Computed values

Compound	Symmetry	Case	Functional	DOS within ~0.4 eV of EF [states/eV per atom]
Y2Pt4Ge3Si	P-4m2, no. 115	neutral Si antisite on the Pt site (Si(Pt)) (site 2 of 3), 30-atom simulation cell	r2SCAN+D3(BJ)-ATM	0.352
Nb5Te4	I4/m, no. 87	N-for-Te substitution (N(Te)), substitution level 1/12	r2SCAN+SOC	0.545
NbWB	P21/m, no. 11	-	vdW-DF-cx	0.316
Hf2WSi2	P4/mbm	-	OFR2	0.329
AgSbSe3	C2/m, no. 12	-	LDA	0.418
Mg4LaZn8	C2/m, no. 12	Li-for-Mg substitution (Li(Mg)), substitution level 1/8	HSE06	0.261
PoS2	Fm-3m, no. 225	-	rSCAN	0.231
NbW3S3Se5	P3m1, no. 156	neutral Nb antisite on the W site (Nb(W)) (site 3 of 3), 36-atom simulation cell	MS-PBEl	0.345
Pd2AgZn	Fm-3m, no. 225	neutral missing Zn atom (v(Zn)), 32-atom simulation cell	r2SCAN+SOC	0.213
HT-TiPtGe	-	-	LDA	0.493
Ti2TaNbC3	R3m	-	PBEsol	0.552
Mg4Au3As	R-3m	Zn substituting for Au (14-fold site), 1 in 12	r2SCAN	0.255
Zr7TiN8	P4/mmm	-	HSE06	0.284
Ba5Ca	P4/mmm, no. 123	-	HSE06	1.202
Pt6Pd4Si5	C2, no. 5	Ni-for-Pt substitution (Ni(Pt)) (site 5 of 6), substitution level 1/12	HSE03	0.298
YScNb2Ge2	P4mm, no. 99	neutral Sc antisite on the Y site (Sc(Y)), 24-atom simulation cell	SCAN	0.748